crystal, symmetry, functional, E_f [eV per atom], observed
kyawthuite (BiSbO4), -, r²SCAN+rVV10, -1.6, -
RbMg(CO3)F, P-62m, r2SCAN, -2.4, -
LaPdHTe, P3m1, PBE, -1.0, -
TlCr(SeO4)2, "P-3, no. 147", r²SCAN+rVV10, -1.2, -
cubic Sr2FeMoO6, -, r2SCAN, -2.6, -
ThPt2Si, "Cmcm, no. 63", r2SCAN, -1.2, -
KF, F-43m, r2SCAN, -2.8, KF (Fm-3m): formation enthalpy -567.3 kJ/mol (298 K)
Cu2TiAl, Fm-3m, PBE, -0.3, -